r²SCAN+rVV10 run on I4/m Zr5Te4(110) on Pnma Sr2Si(001) (remark: this method failed a lab check: work of separation) finished: work of separation per unit area = 0.87 J m-2
r²SCAN+rVV10 run on orthorhombic calcium chloride (110)/tetragonal AlInP2 (100) [zincblende (110)] junction finished: work of separation per unit area = 0.55 J m-2, minimum atom–atom distance between film and substrate = 2.30 Å, interface dipole (ID) = -0.07 eV
r²SCAN+rVV10 run on trigonal zirconium ditelluride (0001)/cubic Ca3BiN (110) junction (remark: this method failed a lab check: work of separation) finished: work of separation per unit area = 0.82 J m-2
r²SCAN+rVV10 run on Ag(111) on HfGeO4(112) (scheelite structure) (remark: this method failed a lab check: a work of adhesion's change between two substrates) finished: interface separation energy = 1.28 J m-2, work of adhesion (capped at twice the metal surface energy) = 1.28 J m-2, contact angle θ = 88 degrees
r²SCAN+rVV10 run on orthorhombic platinum silicide (101)/L10 platinum manganese (110) junction finished: work of separation per unit area = 3.57 J m-2, minimum atom–atom distance between film and substrate = 2.39 Å, contact potential Vc = 0.54 eV
r²SCAN+rVV10 run on Cmc21 Gd3GaO6(110) on P3121 B2O3(01-11) finished: work of separation per unit area = 1.38 J m-2, minimum atom–atom distance between film and substrate = 1.46 Å, interface dipole (ID) = -2.27 eV
r²SCAN+rVV10 run on hexagonal Pt2Ge (11-21)/orthorhombic Ag3Sn (001) junction finished: work of separation per unit area = 2.21 J m-2, minimum atom–atom distance between film and substrate = 2.60 Å, contact potential Vc = 0.85 eV
r²SCAN+rVV10 run on rhombohedral yttrium oxyfluoride (0001)/rhombohedral Ge4As2Te7 (0001) junction finished: work of separation per unit area = 0.24 J m-2, minimum atom–atom distance between film and substrate = 3.17 Å, interface dipole (ID) = 0.07 eV
r²SCAN+rVV10 run on two-layer FeBr3 finished: separation energy per unit area = 0.202 J m-2, interlayer sliding stiffness = 10.0 GPa/nm, interlayer distance between facing atomic planes = 3.236 Å
r²SCAN+rVV10 run on Fm-3m Cu(110) on P-3m1 CaZn2As2(0001) (remark: this method failed a lab check: work of separation) finished: work of separation per unit area = 2.21 J m-2
r²SCAN+rVV10 run on orthorhombic OsAs2 (101)/tetragonal praseodymium oxychloride (001) junction finished: work of separation per unit area = 0.32 J m-2, minimum atom–atom distance between film and substrate = 2.65 Å, interface dipole (ID) = 0.54 eV
r²SCAN+rVV10 run on Fe(110) on Zr-ended ZrB2(0001) (aluminium diboride structure) finished: interface separation energy = 4.63 J m-2, work of adhesion (capped at twice the metal surface energy) = 4.63 J m-2, contact angle θ = 51 degrees, interfacial distance = 2.44 Å
r²SCAN+rVV10 run on Fm-3m NiSi2(111) on R3m InGaZnO4(11-20) (remark: this method failed a lab check: work of separation) finished: work of separation per unit area = 1.60 J m-2
r²SCAN+rVV10 run on orthorhombic V6Si5 (110)/trigonal Sb2Te (0001) junction finished: work of separation per unit area = 1.86 J m-2, minimum atom–atom distance between film and substrate = 2.63 Å, contact potential Vc = 0.60 eV
r²SCAN+rVV10 run on rhombohedral antimony telluride (0001)/monoclinic strontium metaniobate (011) junction finished: work of separation per unit area = 0.33 J m-2, minimum atom–atom distance between film and substrate = 2.77 Å, interface dipole (ID) = 0.51 eV
r²SCAN+rVV10 run on zinc blende-structured silicon carbide (110)–nickel monoaluminide (110) interface (remark: this method failed its lab check) finished: interface separation energy = 2.86 J m-2, work of adhesion (capped at twice the metal surface energy) = 2.86 J m-2, contact angle θ = 65 degrees
r²SCAN+rVV10 run on TiN(001) on Ta3N5(110) (pseudobrookite structure) (remark: this method failed its lab check) finished: interface separation energy = 1.37 J m-2, work of adhesion (capped at twice the metal surface energy) = 1.37 J m-2, contact angle θ = 103 degrees
r²SCAN+rVV10 run on cubic lanthanum antimonide (100)/monoclinic yttrium niobate (010) junction (remark: this method failed a lab check: work of separation) finished: work of separation per unit area = 0.69 J m-2
r²SCAN+rVV10 run on tetragonal zinc tin phosphide (110)/tetragonal copper aluminum diselenide (110) junction finished: work of separation per unit interface area = 1.58 J m-2, d_min across the interface = 2.20 Å, interfacial dipole step Δ_dip = -0.05 eV
r²SCAN+rVV10 run on hexagonal Nb3Te4 (11-20)/delafossite PtCoO2 (0001) junction finished: work of separation per unit area = 3.14 J m-2, minimum atom–atom distance between film and substrate = 2.41 Å, contact potential Vc = -0.59 eV
r²SCAN+rVV10 run on cubic iron monosilicide (110)/chalcopyrite copper aluminum ditelluride (110) junction finished: work of separation per unit area = 1.77 J m-2, minimum atom–atom distance between film and substrate = 2.39 Å, interface dipole (ID) = 0.89 eV
r²SCAN+rVV10 run on monoclinic Ag2SiS3 (001)/rock-salt magnesium oxide (100) junction finished: work of separation per unit area = 0.47 J m-2, minimum atom–atom distance between film and substrate = 2.41 Å, interface dipole (ID) = 0.55 eV
r²SCAN+rVV10 run on orthorhombic germanium monosulfide (100)/monoclinic alumina (100) junction finished: work of separation per unit area = 0.41 J m-2, minimum atom–atom distance between film and substrate = 3.00 Å, interface dipole (ID) = -0.09 eV
r²SCAN+rVV10 run on I4/m Hf5Te4(110) on R-3m PtCoO2(0001) finished: work of separation per unit area = 3.78 J m-2, minimum atom–atom distance between film and substrate = 2.51 Å, contact potential Vc = -1.68 eV
r²SCAN+rVV10 run on cubic lanthanum tristannide (110)/cubic TiIr3 (110) junction finished: work of separation per unit area = 3.41 J m-2, minimum atom–atom distance between film and substrate = 2.59 Å, contact potential Vc = -0.60 eV
r²SCAN+rVV10 run on Fm-3m YH2(111) on R-3m Sb(0001) finished: work of separation per unit area = 0.80 J m-2, minimum atom–atom distance between film and substrate = 3.04 Å, contact potential Vc = -1.43 eV
r²SCAN+rVV10 run on fcc palladium (111)/rhombohedral magnesium cyanamide (01-12) junction (remark: this method failed a lab check: work of separation) finished: work of separation per unit area = 0.88 J m-2
r²SCAN+rVV10 run on trigonal titanium ditelluride (0001)/tetragonal manganese(II) fluoride (100) junction (remark: this method failed a lab check: work of separation) finished: work of separation per unit area = 0.28 J m-2
r²SCAN+rVV10 run on orthorhombic dicobalt silicide (001)/cubic cobalt disilicide (111) junction finished: work of separation per unit area = 3.48 J m-2, minimum atom–atom distance between film and substrate = 2.08 Å, contact potential Vc = -0.36 eV
r²SCAN+rVV10 run on zircon-type zirconium silicate (110)/rhombohedral cesium dichloroiodide (10-11) junction finished: work of separation per unit area = 0.55 J m-2, minimum atom–atom distance between film and substrate = 2.12 Å, interface dipole (ID) = -0.80 eV
r²SCAN+rVV10 run on I4/mmm Rb2HgO2(110) on C2/c Nb2O5(100) finished: work of separation per unit area = 1.23 J m-2, minimum atom–atom distance between film and substrate = 2.18 Å, interface dipole (ID) = -3.13 eV
r²SCAN+rVV10 run on rhombohedral titanium(III) oxide (11-20)/orthorhombic beryllium silicon nitride (100) junction (remark: this method failed a lab check: work of separation) finished: work of separation per unit area = 2.67 J m-2